Computed values

[r2SCAN] LaAu3Ge2 (C2/m, #12): states at the Fermi level per eV per atom of its element (La 5d) = 0.42, states at the Fermi level per eV per atom of its element (La 4f) = 0.091, states at the Fermi level per eV per atom of its element (Au 5d) = 0.083, states at the Fermi level per eV per atom of its element (Ge 4s) = 0.037, states at the Fermi level per eV per atom of its element (Ge 4p) = 0.31